We ran r2SCAN with HSE06 band edges on the point defect O_{P} in BeSiAsP (space group Cc) and found that its unpaired electrons (charge +1) is 0.00, its unpaired electrons (charge 0) is 1 and its unpaired electrons (charge -1) is 0.00. When O on Cl's site in C3H4BN2Cl3 (space group P-1) (site 2i at 0.26 0.25 0.94) is calculated with r2SCAN+rVV10 with HSE06 band edges, the unpaired electrons (charge +1) is 0.00, the unpaired electrons (charge 0) is 1 and the unpaired electrons (charge -1) is 0.00. We ran r2SCAN with HSE06 band edges on the point defect Ni_{Nb} in Nb₂O₂(SO₄)₃ (space group Pna2₁) (site 4a: 0.12 0.62 0.05) and found that its unpaired electrons (charge +1) is 2, its unpaired electrons (charge 0) is 3, its unpaired electrons (charge -1) is 4, its unpaired electrons (charge -2) is 3, its unpaired electrons (charge -3) is 0.00 and its unpaired electrons (charge -4) is 1. We ran r2SCAN+rVV10 with HSE06 band edges on I on Se's site in β-GaSe (space group P63/mmc) and found that its unpaired electrons (charge +1) is 0.00, its unpaired electrons (charge 0) is 1 and its unpaired electrons (charge -1) is 0.00. We ran r2SCAN+rVV10 with HSE06 band edges on the point defect V_{In} in Ba₄In₂Te₂Se₅ (space group P4/mbm) and found that its unpaired electrons (charge +3) is 0.00, its unpaired electrons (charge +1) is 0.00, its unpaired electrons (charge -1) is 0.00, its unpaired electrons (charge -2) is 1 and its unpaired electrons (charge -3) is 0.00. We ran r2SCAN with HSE06 band edges on the point defect V_{N} in Mg₂SnGeN₄ (space group Pmn2₁) (site 2a: 0 0.36 0.11) and found that its unpaired electrons (charge +3) is 0.00, its unpaired electrons (charge +2) is 1, its unpaired electrons (charge +1) is 0.00 and its unpaired electrons (charge 0) is 1. When the point defect Ruᵢ in ferroelectric orthorhombic ZrO₂ is calculated with r2SCAN with HSE06 band edges (remark: further charges may be stable), the unpaired electrons (charge +4) is 2, the unpaired electrons (charge +3) is 1, the unpaired electrons (charge +2) is 0.00, the unpaired electrons (charge 0) is 0.00 and the unpaired electrons (charge -2) is 0.00. When the point defect V_{Ga} in chalcopyrite GaAlN₂ is calculated with r2SCAN with HSE06 band edges, the unpaired electrons (charge -2) is 1 and the unpaired electrons (charge -3) is 0.00. We ran r2SCAN with HSE06 band edges on the point defect Al_{Si} in HP2-SiS₂ (space group P2₁/c) (atomic position 4e: 0.37, 0.13, 0.0) (remark: further charges may be stable) and found that its unpaired electrons (charge 0) is 1 and its unpaired electrons (charge -1) is 0.00. We ran r2SCAN with HSE06 band edges on W on Si's site in zinc-blende GeSi (space group F-43m) (remark: further charges may be stable) and found that its unpaired electrons (charge 0) is 2. When Mg on In's site in In(NO3)3 (space group Cc) is calculated with r2SCAN with HSE06 band edges (remark: further charges may be stable), the unpaired electrons (charge 0) is 1 and the unpaired electrons (charge -1) is 0.00. When the point defect V_{C} in MgB₂C₂ (space group Cmce) (8f (0, 0.08, 0.77)) is calculated with r2SCAN with HSE06 band edges (remark: further charges may be stable), the unpaired electrons (charge +2) is 0.00, the unpaired electrons (charge +1) is 1 and the unpaired electrons (charge 0) is 0.00.